Computed values

Compound  Symmetry  Theory  Remark  Result
Ag1 Li1 Sc2 Se4  I4̄, tetragonal  PBEsol  -  static dielectric constant κ 9
cubic NO2  Im-3  TASK  doubtful  CBM effective mass 7.76 m_0